At the PET-MAD-S 1.6 (machine-learned potential) level, a sheet of Sb3GaSe4Te2 (+0.5% biaxial strain in its plane) shows an energy relative to the unstrained cell of 0.217 meV/atom and a mean in-plane stress, positive in tension of 0.267 N/m.

According to DFT-PBEsol, TaNbS5 [P2/m] has a density of 4.025 g/cm³, a mean distance to the nearest neighbour of 2.291 Å, a lattice constant a of 5.975 Å, a lattice constant b of 3.902 Å, a lattice constant c of 15.37 Å and a β of the conventional cell of 90.06 °.